Calculations on the (010) facet of monoclinic Li₂TeS₃ (P2₁/c, no. 14) (17.0 Å slab) with LDA yield an ionisation energy of 6.16 eV.
Calculations on Y substituting for Cr in Cr2GaC MAX phase (P63/mmc) (1 in 16) with PBEsol (remark: doubtful) yield an energy of substitution of 1.18 eV.
With PBEsol, we obtain for a neutral missing C atom in trigonal Ta₅VCN₅ (P3m1, no. 156) (48-atom supercell, elemental reference states) a formation energy E_f of 2.04 eV.
Calculations on the (100) facet of tetragonal UAsS (I4/mmm, no. 139) (5.7 Å slab) with LDA yield an electronic DOS in a window of about ±0.2 eV centered on the Fermi energy of 2.083 states/eV per atom, an electron spin polarization in an energy window around E_F of 78.11 % and a max. atomic spin moment m_s of 1.498 μ_B.
With DSH, we obtain for Zn2SnSe4 (P-42m) a calculated largest spacing between adjacent energy levels near the Fermi level of 1.634 eV and a calculated electronic gap between occupied and empty levels of 1.634 eV.
With HSE06, we obtain for monoclinic Cu₂Ga₂Te₃S (C2, no. 5) a median photon energy of the optical transitions of 4.699 eV.
With LDA, we obtain for the (100) facet of tetragonal Np₂Rh₂In (P4/mbm, no. 127) (7.5 Å slab) a work function of 3.50 eV.
With PBEsol, we obtain for Mo substituting for Si in cubic CaSiO3 perovskite (Pm-3m) (1 in 8) (remark: doubtful: differences from other cells or methods may come from unequal k-meshes, smearings or other settings) a max. atomic spin moment m_s of 1.071 μ_B.
Calculations on the (100) facet of orthorhombic ZrIrSi (Pnma, no. 62) (9.8 Å slab) with r2SCAN yield a surface energy per unit area of 2.61 J m-2.
Calculations on the (100) facet of orthorhombic In₂Te (Cmcm, no. 63) (4.3 Å slab) with PBEsol (remark: doubtful) yield an electronic DOS in a window of about ±0.2 eV centered on the Fermi energy of 0.316 states/eV per atom.
Calculations on the (101̄0) facet of trigonal Ba₂Ag (P3̄m1, no. 164) (4.1 Å slab) with PBEsol yield an electronic DOS in a window of about ±0.2 eV centered on the Fermi energy of 1.993 states/eV per atom.
With r2SCAN, we obtain for a neutral missing Pt atom (next to 8 Pd and 4 Pt) in monoclinic Pt₃Pd₄Au (C2/m, no. 12) (32-atom supercell, elemental reference states) a formation energy E_f of 1.32 eV.